First-principles data

* monoclinic HfO2 (P21/c), Nb on Hf's site next to a vacancy of O, charge +2, spin 1/2, on the O site with 3 Hf at a mean 2.08 Å, about C1 symmetry, nucleus: Nb with 6 O at 1.92 to 2.24 Å, part of the defect and with the most spin: HSE06 (remark: transition-metal guests' couplings missed their lab check; the orbital term is left out, and may be large) dipolar ⁹³Nb hyperfine coupling T (A∥ = A_iso + 2T) 58.4 MHz